ωB97X-D3(BJ) run on gaseous BCl2(NH3)⁻, singlet, in loosely held pieces, anion of: amminedichloroboron finished: shortest B–Cl distance = 1.898 Å, B–N distance = 3.249 Å
CCSD(T)//ωB97X-D3(BJ) run on gas-phase dissociative ionization e⁻ + AlMeCl2 → AlCl2 + CH3⁺ + 2 e⁻ (remark: not checked against measurements) finished: thermochemical threshold Eth(0 K) = 13.39 eV
r²SCAN+rVV10 run on amorphous SiOₓ with x = 1.75 (modelled as Si40O70), reaction Si-Si + HF → Si-F + H-Si of one molecule with one Si-Si bond, at one 2.32 Å bond picked as typical, with the attacked Si bonded to 3 O and 1 Si, and the leaving Si to 3 O and 1 Si at angles of 104°, 114° and 115° to the bond (remark: this method missed its lab check on reaction energies; the glass is a bond-switching model) finished: Gibbs energy of reaction ΔrG (25 °C, all partial pressures 1 bar) = -0.45 eV, Gibbs energy of reaction ΔrG (400 °C, all partial pressures 1 bar) = 0.15 eV, Gibbs energy of reaction ΔrG (900 °C, all partial pressures 1 bar) = 0.93 eV
LAK on r²SCAN geometries run on amorphous In-Zn oxide (In:Zn = 2:1), O atom (bonded to 3 In; 2.70 Å from the defect) at an O vacancy (charge 0; the missing O was bonded to 3 In and 1 Zn; nearest metals In at 1.7 Å, Zn at 1.8 Å, In at 2.2 Å, In at 3.0 Å and In at 3.3 Å) (remark: such values missed their lab check; a learned potential made the glass; it may ionize in a larger cell) finished: ¹⁷O C_Q = -3.08 MHz
r²SCAN + Boltzmann transport with a constant mean free path run on LuPd3 (Pm-3m), r2SCAN structure (remark: not checked against measurements) finished: [ρ(B) − ρ(0)]/ρ(0) (orbital, B ⊥ J, mean of three axes, Bλ = 100 T nm) = 0.85 %, [ρ(B) − ρ(0)]/ρ(0) (orbital, B ⊥ J, mean of three axes, Bλ = 1000 T nm) = 24 %, relative resistivity change from orbital motion in a longitudinal magnetic field, averaged over three axes at Bℓ = 100 T nm = 0.32 %, relative resistivity change from orbital motion in a longitudinal magnetic field, averaged over three axes at Bℓ = 1000 T nm = 10 %
r²SCAN+rVV10//rev-vdW-DF2 run on SiH2I2(ads) on the mixed Ni–Si termination of NiSi(010) (unit cell edges b < a < c) (remark: the same calculation in rev-vdW-DF2 missed its lab check; some starts fell apart, so it may be short-lived) finished: adsorption energy ΔE_ads (exothermic negative) = -1.48 eV, formation energy relative to HI(g), SiH4(g) and H2(g) = -2.89 eV
r²SCAN with a full core hole run on amorphous In-Zn-O with In:Zn = 1:1, O atom (neighbours Zn at 2.04 Å (which has 4 O), Zn at 2.07 Å (4 O), In at 2.15 Å (5 O), In at 2.21 Å (6 O); 2.74 Å from the defect) at an O vacancy (charge 0; the missing O was bonded to 2 In and 2 Zn; nearest metals Zn at 1.6 Å, In at 2.0 Å, Zn at 2.1 Å, In at 2.3 Å and Zn at 3.4 Å), convolved with a 1 eV broadening function, energies calibrated on the observed peak of ZnO (remark: not checked against measurements; a learned potential made the glass; it may ionize in a larger cell) finished: X-ray absorption cross-section σ at O K-edge peak 1 of 2 = 0.83 Mb, σ_abs at O K-edge peak 2 of 2 = 0.97 Mb
r²SCAN + T-matrix and Boltzmann transport run on alpha-Al2O3, Ge_Al defect, -1 charge state, 1 × 10²⁰ defects per cm³, excluding scattering by free carriers, isotropic average (remark: this method missed its lab check on dopants that give free carriers; the defect's scattering is probably a little low) finished: κL (300 K, defect IFC perturbation only) = 31.9 W/mK
DFT (LDA) run on TiO2 in the anatase structure with Ti-site substitution of 2 Ce per 8 f.u., space group P-1, single quasi-random configuration, relaxed stress-free cell, referred to ideal anatase axes with a ≤ b (remark: the same calculation in r2SCAN+rVV10 missed its lab check; the anatase cell is partly reconstructed) finished: soft TO mode frequency for E ∥ a = 244 cm⁻¹, soft-mode frequency (E ∥ b) = 120 cm⁻¹, soft TO mode frequency for E ∥ c = 148 cm⁻¹, soft-mode fraction of the ionic dielectric tensor component ε_ion,aa = 0.25, fractional soft-mode contribution to ε_ion along b = 0.31, soft-mode fraction of the ionic dielectric tensor component ε_ion,cc = 0.34
DFT-PBEsol run on manganese-doped tetragonal Hf0.5Zr0.5O2 (space group P42/nmc) with Mn on 6.25% of its cation sites and compensating vacancies on 3.12% of its O sites, 0 GPa, Hf15Zr15Mn2O62 quasirandom supercell, single configuration (remark: not checked against measurements) finished: minimum pseudocubic lattice parameter = 5.064 Å, intermediate pseudocubic lattice constant = 5.066 Å, longest pseudocubic lattice constant = 5.146 Å
rev-vdW-DF2 run on SiF3I adsorbed on Si-terminated IrSi(011) (axes b < a < c) (remark: this method missed its lab check on binding energies) finished: harmonic ΔG_ads at 200 °C, 10 Pa = 0.80 eV, harmonic ΔG_ads at 300 °C, 10 Pa = 1.04 eV, harmonic ΔG_ads at 400 °C, 10 Pa = 1.28 eV
scalar-relativistic r²SCAN run on an isolated pair of neutral Co and Tl atoms, lowest electronic state found finished: energy of the highest occupied orbital at an internuclear distance of 0.8 Å = -4.22 eV, energy of the highest occupied orbital at an internuclear distance of 0.9 Å = -5.00 eV, energy of the highest occupied orbital at an internuclear distance of 1 Å = -4.94 eV, energy of the highest occupied orbital at an internuclear distance of 1.1 Å = -4.95 eV, energy of the highest occupied orbital at an internuclear distance of 1.2 Å = -4.61 eV, energy of the highest occupied orbital at an internuclear distance of 1.3 Å = -4.27 eV
ωB97X-D3(BJ) run on transition state of the gas-phase ligand metathesis of SiBr4 with Al(CH3)2Cl yielding SiBr3Cl and Al(CH3)2Br, on the singlet surface finished: imaginary frequency magnitude = 57 cm⁻¹, sum of Hirshfeld charges on the atoms of the first reactant = -0.03 e
DFT-PBEsol run on interfacial N in the Ir(111)/SiO2(0001) coincidence interface (crystalline SiO2, α-quartz structure, O-terminated), A = 0.83 nm² per solute, coincidence lattice of 13:4 surface meshes, azimuthal rotation 13.9°, SiO2 strained by -0.4% and -0.4% (remark: not checked against measurements; an idealized interface, with no sites tried inside the SiO2; the partner has distorted) finished: solute trapping energy at the most stable trap site relative to an interstitial site in bulk Ir, negative if trapped = -2.13 eV
r²SCAN+rVV10 run on one Ir atom on free-standing graphene with a divacancy whose 4 rim atoms each carry one H (remark: not checked against measurements; leaving the opening costs more; a lower state that displaces an atom of the sheet isn't counted) finished: trans-sheet penetration energy barrier measured from the deepest adsorption or binding site = 1.84 eV
transition-state theory on r²SCAN+rVV10 run on bare (110) face of tungsten, reaction [C4H10O3P]H* + MoOCl4 → [C4H10O3P]MoOCl3* + HCl at a full inhibitor layer of butylphosphonic acid (bound by BuPO3H2 → PC4H10O3* + ½ H2; 5.4 per nm²), 1.48 nm² supercell, gas pressure 10 Pa (remark: not checked against measurements; each molecule is taken to wait as the bound ion; from a constrained structure, not a true saddle; its electronic state is in doubt; the adsorbed precursor is ionized, so this holds only at about one per cell; with estimated vibrations) finished: log10(A / s⁻¹) for the reaction from the adsorbed state at 400 °C = 11.8, log10(k/s⁻¹) from the adsorbed state at 400 °C = -12.8
r²SCAN+rVV10 run on BH3 on an unpassivated Ge(100) wafer surface, p(2×2) with buckled dimers, 0.78 intact molecules per nm² finished: Q_Bader(adsorbate), net = -0.32 e, adsorption-induced vacuum level shift = 0.16 eV
DFT-HSE06 run on monoclinic HfO2, Al_Hf defect, charge +1, spin 1, about C1 symmetry, nucleus: O with 1 Al at 1.99 Å and 3 Hf at 2.20 to 2.55 Å, 3.07 Å from the atom with the most spin (remark: a lower, rearranged state exists) finished: local p-channel spin population (PAW-sphere projection) = 0.074 electrons
PBEsol on rescaled r²SCAN geometries run on TaN (P-6m2), cleavage along the (0001) plane, structure type WC, stepped cleavage surfaces, lateral cell size 2.94 × 5.09 Å (remark: not checked against measurements; may be of another magnetic state) finished: relaxed cleavage energy (sum over both faces, most stable structure found in r2SCAN) = 7.25 J/m2
DFT-r2SCAN run on HfZrO4 (Pc), interstitial H next to interstitial O, polar orthorhombic phase, Hf and Zr in alternate (001) planes, charge -3 (remark: such values missed their lab check) finished: O 1s initial-state CLS (binding-energy scale, perfect-crystal reference) of one atom at a distance of 1.2 Å from the defect centre = -1.05 eV, O 1s initial-state CLS (binding-energy scale, perfect-crystal reference) of one atom at a distance of 2.0 Å from the defect centre = -0.66 eV, O 1s initial-state CLS (binding-energy scale, perfect-crystal reference) of one atom at a distance of 2.1 Å from the defect centre = -0.45 eV, O 1s initial-state CLS (binding-energy scale, perfect-crystal reference) of one atom at a distance of 2.5 Å from the defect centre = -0.53 eV, O 1s initial-state CLS (binding-energy scale, perfect-crystal reference) of one atom at a distance of 2.7 Å from the defect centre = -0.49 eV, O 1s initial-state CLS (binding-energy scale, perfect-crystal reference) of one atom at a distance of 2.8 Å from the defect centre = -0.60 eV
ωB97M-V//r²SCAN+rVV10 run on SiH3(NiPr2) on clean amorphous InGaZnO4, 0.86 intact molecules per nm² (remark: not checked against measurements; partly dissociated, with a bond stretched by over 18%; one small patch, and a learned potential made the glass; at best metastable, as a reacted form is lower in r2SCAN+rVV10; a bond of the surface opens) finished: adsorbate binding energy Eb (more negative = stronger binding) = -1.72 eV
PBEsol (partly with r²SCAN force constants) + T-matrix and Boltzmann transport run on zinc-blende InP (F-43m), C_In defect, charge +1, defect conc. 1E20 cm-3, w/o free-carrier scattering (remark: the same calculation in r2SCAN missed its lab check on dopants that give free carriers) finished: mean inverse phonon lifetime at 0.5 THz from the defect mass difference alone = 0.045 ns⁻¹, mean inverse phonon lifetime at 1 THz from the defect mass difference alone = 0.80 ns⁻¹, mean inverse phonon lifetime at 1.5 THz from the defect mass difference alone = 5.5 ns⁻¹, mean inverse phonon lifetime at 2 THz from the defect mass difference alone = 27 ns⁻¹, mean inverse phonon lifetime at 3 THz from the defect mass difference alone = 210 ns⁻¹
ωB97M-V/SMD//B3LYP-D4 run on HF-induced splitting of ScF2(H2O)-OSc(OH)2(H2O) (Sc2O3 model cluster) at its Sc–O bond with H3O⁺ as co-reactant under aqueous conditions, reactants plus 3 explicit H2O, preformed etchant complex conc. 1 M, incoming group attaches to the metal first (remark: this method missed its lab check; the metal has fewer neighbors than in many solids, so may react far more easily than its film; the metal may hold too few waters; ωB97M-V's barriers on metals are below measured ones; forms with a further bridge, which can be much lower, were left out) finished: Gibbs free energy of activation ΔG‡ at 25 °C for the greatest climb from the reactants or any previously reached minimum = 51.0 kJ mol⁻¹, per-bond log10 TST rate (rate in s⁻¹) for 1 M preassociated etchant at T = 25 °C = 3.9
rev-vdW-DF2 run on elementary step SiCl2I2* + * → SiClI2* + Cl* on tetragonal WSi2(112) with Si termination (remark: this method missed its lab check; an adsorbate has partly split; further bonds break past the saddle) finished: energy barrier for the surface reaction from the adsorbed initial state = 0.84 eV
DFT-HSE06 run on Ba2BiSb2 (Immm), r2SCAN-relaxed structure, a < b < c (remark: without dispersion, so weakly bound layers or chains may lie too far apart) finished: vF (Fermi-surface average) = 8.25 ×10⁵ m/s
r²SCAN + defect scattering theory run on Nb (Im-3m), Ti_Nb defect finished: dρ_0/dc (c → 0) = 1.04 μΩ cm per at.%
HSE06 ΔSCF run on o-phase Hf0.5Zr0.5O2(100) on an amorphous SiO2 layer, Zr atom (bonded to 6 O at 2.08 to 2.56 Å; 1.7 Å from the defect's centre; 6.3 Å into the orthorhombic Hf0.5Zr0.5O2 from the interface) at an O vacancy (charge -2; 5.7 Å into the orthorhombic Hf0.5Zr0.5O2 from the interface) in a stack (remark: atoms' shifts narrowly missed their lab check; one small model of the interface; the alloy is an ordered stand-in) finished: Zr 3d CLS vs. the same atom with the defect absent = -2.65 eV
HSE06-D3(BJ)//r²SCAN+rVV10 run on H–Si(110) (every top-layer Si singly H-terminated), SiH4 adsorbed, 1.25 nm² supercell (remark: not checked against measurements) finished: adsorption energy for molecular (undissociated) adsorption, negative if favorable = -0.21 eV
DFT-r2SCAN run on monoclinic ZrO2 of space group P21/c doped with La (12.5% of cation sites) and Si (6.25% of cation sites), compensated by vacancies on 3.12% of O sites, 0 GPa, Zr26La4Si2O62 quasirandom supercell, single configuration finished: average low-frequency dielectric constant at constant strain = 21.3, lowest principal clamped static permittivity ε^S = 18.9, intermediate principal static dielectric constant at constant strain = 21.2, highest principal static relative permittivity at constant strain = 23.8
ωB97X-D3(BJ) run on gaseous TaClI4 finished: molecular dipole moment = 0.32 D
r²SCAN+rVV10 run on wurtzite GaN, (0001) film at -2% biaxial strain (remark: this method missed its lab check) finished: high-frequency dielectric constant perpendicular to the c axis = 5.23, ε∞,∥ = 5.56
RPBE//rev-vdW-DF2 run on CH3N on Al-terminated θ-CuAl2(001) (remark: the same calculation in rev-vdW-DF2 missed its lab check) finished: formation energy relative to CH4(g), NH3(g) and H2(g) = 0.27 eV